First-principles data

| Formula | Space group | Functional | Result |
|---|---|---|---|
| CaMgPt<sub>2</sub>Ge<sub>2</sub> | P-3m1 | r2SCAN | elastic shear modulus 38.3 GPa; elastic modulus (E) 101 GPa; Poisson ratio (ν) 0.32; ρ 8.82 g/cm^3; hydrostatic bulk modulus 85.0 GPa; universal anisotropy 1.0 |
| Ce4C2IBr4 | C2/m | r²SCAN+rVV10 | spin polarization P of the electric current 32 % |
| RhInGe | P-62m | r2SCAN | imaginary part of the dielectric constant due to interband transitions at 3 eV 14; imaginary part of the dielectric constant due to interband transitions at 5 eV 12 |
| Rb<sub>2</sub>InPuBr<sub>6</sub> | P2<sub>1</sub>/c | r²SCAN+U | site-projected magnetic moment of Pu 4.81 μB |
| CsLuMgSe<sub>3</sub> | Cmcm | r²SCAN+rVV10 shifted to the HSE06 gap | RI at 589 nm (along a) 2.35; n<sub>b</sub>(589 nm) 2.24; refractive index n<sub>c</sub> at 589 nm 2.33 |
| Cu<sub>3</sub>Al | Pmmm | r2SCAN | Cu 3d partial density of states at the Fermi level per eV per Cu atom 0.089; Al 3p partial density of states at the Fermi level per eV per Al atom 0.32 |
| Cr<sub>2</sub>Pu<sub>3</sub>N<sub>6</sub> | I4/mmm | r2SCAN | DOS at the Fermi level (SOC included) 0.46 per eV per atom |
| La2AgBiS5 | Pnma | r2SCAN | electron band mass 1.60 m₀ |
| MoPd4Pt5 | P4/mmm | r2SCAN | ⟨q<sub>Bader</sub>⟩(Mo) 0.98 e; ⟨q<sub>Bader</sub>⟩(Pd) 0.11 e; ⟨q<sub>Bader</sub>⟩(Pt) -0.28 e |
| LaCu<sub>6</sub>Ge<sub>2</sub> | P4/mmm | r2SCAN | ρλ product along the least favorable axis 13.6 ×10⁻¹⁶ Ω m² |
| Sc<sub>4</sub>MgC<sub>2</sub>Te | P-6m2 | r2SCAN | reflectivity at 450 nm 36 %; reflectivity at 550 nm 40 %; reflectivity at 633 nm 37 %; reflectivity at 650 nm 37 % |
| AgAlCr<sub>4</sub>Se<sub>8</sub> | F-43m | r²SCAN shifted to the HSE06 gap | long-wavelength refractive index 3.09; electronic dielectric constant 9.52; index of refraction n for 589 nm light 3.88; photon energy hν at the 1 per micron onset of direct absorption 1.77 eV; calculated optical absorption onset relative to E<sub>g</sub> 0.42 eV; photon energy hν at the 10 per micron onset of direct absorption 1.94 eV |
| BiIn2Te4 | I4/m | r²SCAN+rVV10 | In 5p PDOS per atom integrated over occupied states 1.7; Te 5s PDOS per atom integrated over occupied states 1.8; centre of gravity of the occupied Te 5s states with respect to the top of the valence band -10.50 eV; Te 5p PDOS per atom integrated over occupied states 4.3; centre of gravity of the occupied Te 5p states with respect to the top of the valence band -1.99 eV |
| Pb<sub>6</sub>(BAs<sub>4</sub>O<sub>16</sub>)(AsO<sub>4</sub>) | P-4 | r2SCAN | average Bader volume of Pb 22.8 Å3; average Bader volume of B 1.1 Å3; average Bader volume of As 7.8 Å3; average Bader volume of O 15.8 Å3 |
| AgNbS<sub>4</sub> | P1 | r2SCAN | average Bader volume of Ag 23.3 Å3; average Bader volume of Nb 12.3 Å3; average Bader volume of S 25.1 Å3 |
| Y<sub>3</sub>ZnSn<sub>2</sub> | Pnma | r2SCAN | μ<sub>0M</sub> 0.027 T; Fermi-level spin polarization 23 % |